Simulation summary

C13H14N4O4 (P-1) by r2SCAN+rVV10 -> formation energy -0.2 eV per atom
tetragonal La3Cu4As4O2 (I4/mmm, No. 139) by r2SCAN -> interband ε2 at 0.5 eV 15, interband ε2 at 0.75 eV 20, interband ε2 at 1 eV 7.9, interband ε2 at 1.25 eV 2.1, interband ε2 at 1.5 eV 3.7, interband ε2 at 2 eV 24
tetragonal SrSnS2F (P4/nmm, No. 129) by r2SCAN -> formation energy -2.0 eV per atom
rhombohedral LaInBr4 (R-3m, No. 166) by r2SCAN+rVV10 -> avg. Bader charge (La) 2.03 e, avg. Bader charge (In) 0.78 e, avg. Bader charge (Br) -0.70 e
monoclinic SnMoO2 (P2/c, No. 13) by HSE06 -> calculated band gap 0.0 eV
tetragonal HfVSn4 (I4/mcm, No. 140) by r2SCAN -> mean Hf Bader volume 17.0 Å3, mean V Bader volume 13.1 Å3, mean Sn Bader volume 26.4 Å3
monoclinic C13H13Cl2NO (P21, No. 4) by r2SCAN + SOC -> r2SCAN+SOC band gap 3.87 eV
monoclinic RbZnUTe3 (P21/m, No. 11) by r2SCAN+rVV10 -> magnetic moment on the uranium atom 2.76 μB
tetragonal CuZn4 (I4/m, No. 87) by r2SCAN -> elastic tensor component C11 140 GPa, elastic tensor component C12 90.7 GPa, elastic tensor component C13 93.3 GPa, elastic tensor component C33 137 GPa, elastic tensor component C44 36.3 GPa, elastic tensor component C66 31.9 GPa
RuAgAs (P4/nmm) by r2SCAN -> lightness in the CIE L*a*b* color space 80, CIELAB red-green coordinate a* -5, yellowness (b*) 12, chroma in the CIE L*a*b* colour space 13
tetragonal Ba4ZrAs4 (P42/nmc, No. 137) by r2SCAN+rVV10 -> electron effective mass for density of states calculations 0.99 m_e, conduction-band effective DOS at room temperature 2.5e+19 cm⁻³, energy difference between the first and second conduction bands 0.06 eV, effective hole mass 0.83 m_e, mdh* 1.4 m_e, valence band effective density of states Nv at room temperature 4.4e+19 cm⁻³
monoclinic ScPtZn3 (P21/m, No. 11) by r2SCAN -> Sc 3d PDOS at EF (states/eV/Sc atom) 0.48, Pt 5d PDOS at EF (states/eV/Pt atom) 0.11, Zn 3d PDOS at EF (states/eV/Zn atom) 0.005